- Cd₄ZnSe₃S₂ (C2): PBEsol+D3(BJ) (remark: doubtful: it includes the strain energy of another functional's geometry) mixing enthalpy with respect to I4̄ Cd₄ZnS₅ and I4̄ Cd₄ZnSe₅ 1.269 meV atom⁻¹